DFT results

V2CdO6 in C2/m, no. 12 by PBE0 → net magnetic moment μ 0.00 μB per atom
SnI2Cl6 in P-1, no. 2 by optB86b-vdW → net magnetic moment μ 0.00 μB per atom
ordered GeTe0.8Se0.2 in R3m, no. 160 by DFT-HSE06 → calculated energy band gap 0.72 eV
LiKO in Cmce, no. 64 by r²SCAN+rVV10 → mean atomic volume 14.2 Å3/atom
InSeCl in Cm, no. 8 by HSE06+D3 → mean atomic volume 25.1 Å3/atom
WTl2O4 in P-3m1, no. 164 by DFT-r2SCAN → electron band mass 1.12 m₀
GaScO3 in R3m, no. 160 by DFT-r2SCAN → net magnetic moment μ 0.00 μB per atom
K3Ba3AsP2 in Imm2 by DFT-r2SCAN → electronic dielectric constant 5.50
K8B2O8 in C2/m, no. 12 by r²SCAN+rVV10 → mean atomic volume 17.6 Å3/atom
NbNi3 in P63/mmc by phonons alone in PBEsol, at 300 K → 300 K mean free path of conduction electrons 8.6 nm
GaSrKH6 in F-43m, no. 216 by r²SCAN+rVV10 → D_calc 3.10 g cm⁻³, atomization energy per atom 2.52 eV/atom
marcasite FeS2 in Pnnm by DFT-r2SCAN → D_calc 4.93 g cm⁻³, signed distance to the hull of all other phases (positive above) -94 meV per atom, atomization energy per atom 4.04 eV/atom; vs experiment: density 4.9 g/cm³ (marcasite), cohesive energy 3.92 eV per atom (marcasite)
CuK2P in Cmcm, no. 63 by PBEsol, Reuss's bound at 300 K → PBEsol Reuss bulk modulus KR at 300 K 22.1 GPa
CaCl2 in I-42d, no. 122 by DFT-HSE06 → calculated smallest valence-to-conduction band separation at the same k-point 6.48 eV, D_calc 1.61 g cm⁻³; vs experiment: CaCl2 (Pnnm): band gap 10.5 eV (single crystal, XPS and quantum yield); CaCl2 (hydrophilite, Pnnm): density 2.152 g/cm³ (given as specific gravity)
PbICl in P4/nmm, no. 129 by r²SCAN+rVV10 → frequency of the lowest-lying optical mode 13 cm⁻¹, highest Γ-point phonon frequency including LO–TO splitting 221 cm⁻¹
Ag7Pd2Pr in P4/mmm, no. 123 by DFT-r2SCAN → ρ(300 K) 9.0 μΩ cm
LiPF6 in R-3, no. 148 by r²SCAN+rVV10 → net magnetic moment μ 0.00 μB per atom
Al3PdLa3Ge2 in P-62m, no. 189 by DFT-r2SCAN → mean atomic volume 22.9 Å3/atom
HfZnN2 in P3m1, no. 156 by DFT-r2SCAN → effective hole mass mh* along the direction of largest mass 1.61 m₀, splitting between the top two valence bands at the VBM 0.00 eV, smallest vertical gap to the next band up among states near the conduction band edge 1.73 eV, minimum splitting between the top two valence bands near the VBM 0.00 eV
BiSeI in C2/m, no. 12 by r²SCAN+rVV10 → ε(0) 23.8
RuReW5Ta3 in P4mm, no. 99 by DFT-PBE → D_calc 17.77 g cm⁻³, signed distance to the hull of all other phases (positive above) 33 meV per atom, atomization energy per atom 8.26 eV/atom, DOS(EF) 0.61 per eV per atom
CsLiWO4 in F-43m by DFT-r2SCAN → D_calc 4.28 g cm⁻³, signed distance to the hull of all other phases (positive above) 6 meV per atom, atomization energy per atom 5.50 eV/atom
BiIn5Pt3 in P3m1, no. 156 by r²SCAN+rVV10 → spectral width of the hyperbolic region 0.00 eV, chroma C* 7, L* 80, CIE a* 7, b* (yellowness/blueness) 2, minimum plasma frequency over polarization directions 4.73 eV
InTlSe2 in I4/mcm, no. 140 by HSE06+D3 → net magnetic moment μ 0.00 μB per atom